1. Ga6NP5 (P3m1, #156), (0001)-plane biaxial strain: -1%: DFT-r2SCAN lattice constant a 3.722 Å, c 18.46 Å, density 4.402 g/cm^3, mean NN distance 2.243 Å, min. Ga–1NN distance 1.959 Å, maximum first-shell Ga–neighbour separation r_max 2.353 Å